DFT (r2SCAN) predicts that TaFe₂ [I4/mmm] has a square root of the Fermi-surface average of v_F² of 5.29 10⁵ m/s and a difference in squared plasma frequency (majority spin minus minority spin) of 2.9 eV².

DFT (r2SCAN) predicts that Sc₃Zr₂Si₃ [P6₃/mcm] has a square root of the Fermi-surface average of v_F² of 2.65 10⁵ m/s.

DFT (r2SCAN) gives La₃GeN [Pnma] a square root of the Fermi-surface average of v_F² of 2.34 10⁵ m/s.

DFT (r2SCAN) gives Ti2Nb7S [Amm2] a square root of the Fermi-surface average of v_F² of 3.73 10⁵ m/s and a maximum-to-minimum plasma frequency ratio of 2.64.

DFT (r2SCAN) gives antiperovskite Mn3RhN [Pm-3m] a square root of the Fermi-surface average of v_F² of 3.48 10⁵ m/s and a difference in squared plasma frequency (majority spin minus minority spin) of 0.0 eV².

r²SCAN+rVV10 predicts that La₃Ac₃B₂N₇ [Cm] has a square root of the Fermi-surface average of v_F² of 4.93 10⁵ m/s, a minimum plasma energy ħω_p over all directions of 1.08 eV, an electron mean free path–resistivity product λρ_0 of 82.9 10⁻¹⁶ Ω m², a product of bulk resistivity and mean free path along the most favourable axis of 44.6 10⁻¹⁶ Ω m², a worst-axis ρλ product of 198.7 10⁻¹⁶ Ω m² and a highest plasma frequency ωp in any direction of 2.37 eV.

DFT (r2SCAN) predicts that Fe2N [P-1] has a square root of the Fermi-surface average of v_F² of 1.94 10⁵ m/s and a difference in squared plasma frequency (majority spin minus minority spin) of -2.1 eV².

DFT (r2SCAN) gives LiZr₃Fe₈ [P-4m2] a square root of the Fermi-surface average of v_F² of 2.83 10⁵ m/s and a difference in squared plasma frequency (majority spin minus minority spin) of 4.1 eV².

DFT (r2SCAN) predicts that Pt₂Cu₇Al₇ [C2/m] has a square root of the Fermi-surface average of v_F² of 7.00 10⁵ m/s.

DFT (r2SCAN) gives L12 Fe₃Ni a square root of the Fermi-surface average of v_F² of 4.89 10⁵ m/s and a difference in squared plasma frequency (majority spin minus minority spin) of 28.8 eV².

DFT (r2SCAN) gives Pd₅B₂ [C2/c] a square root of the Fermi-surface average of v_F² of 5.31 10⁵ m/s and a ratio of the second-smallest to the smallest plasma frequency of 1.2.

DFT (r2SCAN) gives Y3Os2Ge3 [Cmcm] a square root of the Fermi-surface average of v_F² of 3.04 10⁵ m/s.

DFT (r2SCAN) predicts that Sc₃BC [R-3m] has a square root of the Fermi-surface average of v_F² of 2.82 10⁵ m/s and a ratio of the second-smallest to the smallest plasma frequency of 5.1.

DFT (r2SCAN) predicts that Th₃Sb [I-4] has a square root of the Fermi-surface average of v_F² of 1.69 10⁵ m/s.

DFT (r2SCAN) gives YCo5 [P6/mmm] a square root of the Fermi-surface average of v_F² of 2.44 10⁵ m/s and a difference in squared plasma frequency (majority spin minus minority spin) of 9.8 eV².

DFT (r2SCAN) gives La₅Sn₃ [I4/mcm] a square root of the Fermi-surface average of v_F² of 2.25 10⁵ m/s and a ratio of the second-smallest to the smallest plasma frequency of 1.0.

DFT (r2SCAN) predicts that MnRuAs [P-62m] has a square root of the Fermi-surface average of v_F² of 4.93 10⁵ m/s and a difference in squared plasma frequency (majority spin minus minority spin) of -3.7 eV².

DFT (r2SCAN) predicts that Nb₄PdSn₂Si [I4/mcm] has a square root of the Fermi-surface average of v_F² of 2.14 10⁵ m/s.

DFT (r2SCAN) predicts that Ti₇Rh₉ [Cmm2] has a square root of the Fermi-surface average of v_F² of 2.59 10⁵ m/s.

DFT (r2SCAN) gives InTi4N3 [P-6m2] a square root of the Fermi-surface average of v_F² of 2.61 10⁵ m/s.

DFT (r2SCAN) predicts that Os2TiAl [Fm-3m] has a square root of the Fermi-surface average of v_F² of 4.48 10⁵ m/s.

DFT (r2SCAN) predicts that ScPtAl [Pnma] has a square root of the Fermi-surface average of v_F² of 4.62 10⁵ m/s.

DFT (r2SCAN) predicts that Chevrel-phase AgMo₆S₈ has a square root of the Fermi-surface average of v_F² of 2.03 10⁵ m/s and a maximum-to-minimum plasma frequency ratio of 1.22.

DFT (r2SCAN) gives Na₆SnSb [P-3m1] a square root of the Fermi-surface average of v_F² of 3.49 10⁵ m/s and a ratio of the second-smallest to the smallest plasma frequency of 6.4.